Task: estimate the HISS result for an AlPd4YMg2(11-20) slab (R-3m, rhombohedral) (slab thickness = 4.5 Å).
Answer: electronic density of states near the Fermi level (within about 0.2 eV) 0.385 states/eV per atom

Task: estimate the r2SCAN meta-GGA result for RuPu (Pm-3m, cubic) (remark: doubtful).
Answer: electronic density of states near the Fermi level (within about 0.2 eV) 1.598 states/eV per atom, ⟨vF⟩ 2.210 10⁵ m/s, spin polarization P close to the Fermi level 66.08 % and maximum local spin moment 4.642 μ_B

Q: What does WC give for a CuAu5(10-10) slab (P-62m, hexagonal) (slab thickness = 17.0 Å)?
A: The electronic density of states near the Fermi level (within about 0.2 eV) is 0.304 states/eV per atom.

Q: What does v2-sregTM give for the (010) surface of Au3InAl (P21/m) (8.5 Å film) (remark: doubtful)?
A: The electronic density of states near the Fermi level (within about 0.2 eV) is 0.332 states/eV per atom.

Q: What does DFT (PBEsol) give for SnZnIrSr (R3m, rhombohedral)?
A: The electronic density of states near the Fermi level (within about 0.2 eV) is 0.320 states/eV per atom, the ⟨vF⟩ is 5.581 10⁵ m/s, the Hill shear modulus is 28.59 GPa, the Young's modulus (Voigt–Reuss–Hill average) is 75.28 GPa, the single-crystal elastic constant C11 is 138.5 GPa and the single-crystal elastic constant C12 is 74.23 GPa.

Task: estimate the SG4 result for an Al5Ni2La(0 1 0) slab (Immm, orthorhombic) (slab thickness = 10.5 Å).
Answer: electronic density of states near the Fermi level (within about 0.2 eV) 0.436 states/eV per atom

Task: estimate the HSE12s result for a Sn5Se5S(1 0 0) slab (C2/m, monoclinic) (slab thickness = 18.3 Å).
Answer: electronic density of states near the Fermi level (within about 0.2 eV) 0.306 states/eV per atom

Q: What does HSE06 hybrid DFT give for a (100) film of IrSn4 (about 13 Å thick, with Ge for the outermost Sn)?
A: The electronic density of states near the Fermi level (within about 0.2 eV) is 0.340 states/eV per atom.